DFT results

## ordered CdSn3S0.5Se2.5Te (Pm, monoclinic), with the lattice vectors of Sn6Ge2SSe5Te2
r2SCAN results
electron effective mass: 0.34 m_0

## ordered Ga0.4Al0.6Sb (Imm2, orthorhombic), (100) in-plane biaxial strain of -0.75%
r2SCAN results
electron effective mass: 0.17 m_0

## KGeI3 (R3m, rhombohedral)
r2SCAN results
electron effective mass: 0.35 m_0

## CsPbFBr2 (P4/mmm, tetragonal)
GLLB-SC results
electron effective mass: 0.26 m_0

## CaH2O2, isolated sheet
PBEsol results
electron effective mass: 0.74 m_0

## SnO, isolated sheet, +4.8% uniaxial strain along the shortest lattice vector
r2SCAN results
remark: doubtful
electron effective mass: 1.04 m_0

## InS, isolated sheet, uniaxial strain of +1.6% in the sheet plane, transverse to the shortest primitive vector, no Poisson relaxation
PBEsol+D3(BJ) results
electron effective mass: 0.23 m_0

## RbBSe3 (P21/c, monoclinic), (100) in-plane biaxial strain of -0.8%
r2SCAN+D3(BJ) results
electron effective mass: 1.02 m_0

## ordered Mg0.125Hg0.375Zn0.5S (Pm, monoclinic), uniaxial ε_[100] = +2.25%, ε⊥ = 0
PBEsol results
electron effective mass: 0.10 m_0

## HfSiO4 (C2, monoclinic)
PBEsol results
electron effective mass: 0.98 m_0

## Pb2HfSnO6 (P4/mmm, tetragonal), with the lattice vectors of Pb2TiSnO6
PBEsol results
remark: doubtful
electron effective mass: 0.26 m_0

## CaCl2, sheet, -1.5% uniaxial strain in its plane, at right angles to a shortest lattice vector
PBEsol results
remark: doubtful
electron effective mass: 0.92 m_0

## Mg3Zn2O5 (I4/mmm)
PBEsol results
electron effective mass: 0.27 m_0

## Cs2PNO6 (Pm, monoclinic), under biaxial strain of +2% in the (100) plane, other dimensions fixed
WC results
electron effective mass: 1.07 m_0

## In2GaP3 (P3m1, trigonal), under biaxial strain of +1.5% in the (0001) plane, other dimensions fixed
GLLB-SC results
electron effective mass: 0.10 m_0

## ordered Hf0.75Zr0.25S1.25Se0.75 (Pm, monoclinic), uniaxial [100] strain of +1.5%
GLLB-SC results
remark: doubtful
electron effective mass: 0.55 m_0

## wurtzite CdS (P63mc), -2.4% biaxial strain in the (11-20) plane
rSCAN results
electron effective mass: 0.15 m_0
lab value: unstrained CdS (hexagonal, P63mc): electron mass = 0.21 m_e

## ZnSc2O4 spinel
PBE results
electron effective mass: 0.47 m_0

## KLaZr2O6 (P4/mmm)
r2SCAN results
electron effective mass: 0.60 m_0

## ordered Si2.5Ge0.5N4 (Pm, monoclinic), uniaxial [100] strain of +0.75%
GFN1-xTB (tight binding) results
remark: doubtful
electron effective mass: 0.70 m_0

## W2Se3S, sheet, +4.8% biaxial strain in its plane
GFN1-xTB (tight binding) results
electron effective mass: 0.40 m_0

## ordered Sc0.75Al0.25N (C2/m, monoclinic)
PBEsol results
remark: doubtful: the gap is so narrow that the bands may be inverted
electron effective mass: 0.26 m_0

## ordered W0.5Mo0.5S1.5Se0.5 (P3m1, trigonal), uniaxial [1-100] strain of +1.5%
GFN1-xTB (tight binding) results
electron effective mass: 0.99 m_0

## Sr2HfPbO6 (Amm2, orthorhombic)
LDA results
electron effective mass: 0.26 m_0

## β-SiBr4, under an applied pressure of 0.5 GPa
r2SCAN+D3(BJ) results
electron effective mass: 0.71 m_0

## ordered In0.2Ga0.4Al0.4N (R3m, rhombohedral), (11-20) in-plane biaxial strain of -2.4%
PBEsol results
electron effective mass: 0.20 m_0

## CdTe, uniaxial [110] strain of -1.2%
GLLB-SC results
electron effective mass: 0.08 m_0
lab value: unstrained CdTe (zincblende, F-43m): electron mass = 0.11 m_e (300 K)

## ordered Ba0.5Ca0.5HfO3 (P4/mmm, tetragonal), under an applied pressure of 3 GPa
PBE results
electron effective mass: 0.49 m_0

## ordered In0.25Ga0.75Te0.375Se0.625 (P3m1, trigonal), under an applied pressure of 2 GPa
PBE+D3(BJ) results
remark: doubtful
electron effective mass: 0.07 m_0

## AlCl3 (C2/m, monoclinic)
r2SCAN+D3(BJ)-ATM results
electron effective mass: 1.01 m_0

## AgBiNb2O6 (Pmm2)
LAK results
electron effective mass: 0.44 m_0

## PbZnSSe (R3m)
LDA results
electron effective mass: 0.27 m_0